First-principles data

crystal  space group  case  method  VBM depth below vacuum [eV]
indium sesquitelluride  C2/m  2D sheet, 2-layer slab  r2SCAN+D3(BJ)-ATM  5.09
ordered Mg0.5Zn0.5O  Pmma  (100) surface, 14.8 Å thick film  DFT-LDA  5.53
ordered Ga0.4Al0.6As  Cm  (010) surface, 8.0 Å thick film  r2SCAN+D3(BJ)  5.47
arsenic  P-3m1  2D sheet, 4-layer slab  r2SCAN+D4  4.72